Calculated properties

Q: What does HSE06 + SOC give for holes in chromium dinitride in P-6m2?
A: The Seebeck coefficient at 900 K (doping 1e+18 per cm³) is 98 μV/K, the Seebeck coefficient at 900 K (doping 1e+19 per cm³) is 279 μV/K, the Seebeck coefficient at 900 K (doping 1e+20 per cm³) is 211 μV/K and the Seebeck coefficient at 900 K (doping 1e+21 per cm³) is 88 μV/K.

Task: estimate the DFT-r2SCAN result for SrCr2P2 in I4/mmm.
Answer: vibrational free energy (50 K) 39 meV/atom, vibrational free energy (100 K) 36 meV/atom, vibrational free energy (200 K) 21 meV/atom, vibrational free energy (298 K) -5 meV/atom, vibrational free energy (600 K) -124 meV/atom and vibrational free energy (1000 K) -341 meV/atom

Task: estimate the DFT-r2SCAN result for Sr2C3 in Fdd2.
Answer: highest polar longitudinal frequency 1755 cm-1

Task: estimate the HSE06 + SOC result for electrons in ZnGeSe2 in P3m1.
Answer: Seebeck coefficient at 600 K (doping 1e+18 per cm³) -553 μV/K, Seebeck coefficient at 600 K (doping 1e+19 per cm³) -358 μV/K, Seebeck coefficient at 600 K (doping 1e+20 per cm³) -192 μV/K and Seebeck coefficient at 600 K (doping 1e+21 per cm³) -91 μV/K

Task: estimate the r2SCAN+U and HSE06 result for GaAlCrF6 in C2.
Answer: highest polar longitudinal frequency 663 cm-1

Q: What does r2SCAN and r2SCAN+rVV10 give for SrLaAuSe3 in Cmcm?
A: The electronic permittivity is 7.23, the ionic permittivity is 10.2, the refractive index is 2.69, the birefringence is 0.147, the reflectance below the gap is 0.210 and the electronic polarisability is 25.9 Å³ per formula unit.

Task: estimate the HSE06 + SOC result for holes in tetragonal silicon disulfide.
Answer: Seebeck coefficient at 600 K (doping 1e+18 per cm³) 754 μV/K, Seebeck coefficient at 600 K (doping 1e+19 per cm³) 556 μV/K, Seebeck coefficient at 600 K (doping 1e+20 per cm³) 360 μV/K and Seebeck coefficient at 600 K (doping 1e+21 per cm³) 183 μV/K

Q: What does r2SCAN + SOC give for Zr2NiP2 in P63/mmc (remark: The undoped crystal's own electrons and holes change the coefficient by 10 μV/K or more up to 10²¹ per cm³ at 300 K, up to 10²¹ at 600 K and up to 10²¹ at 900 K, and the second set's often at heavier doping and lower temperature too. Those values, of which some even have their sign reversed, hang on the overlap, and on giving electrons and holes the same relaxation time. r2SCAN can close a real gap. HSE06 gives these bands no gap)?
A: The undoped Seebeck coefficient (a, 300 K) is -10 μV/K, the undoped Seebeck coefficient (a, 600 K) is -18 μV/K, the undoped Seebeck coefficient (a, 900 K) is -21 μV/K, the undoped Seebeck coefficient (c, 300 K) is -16 μV/K, the undoped Seebeck coefficient (c, 600 K) is -34 μV/K and the undoped Seebeck coefficient (c, 900 K) is -48 μV/K.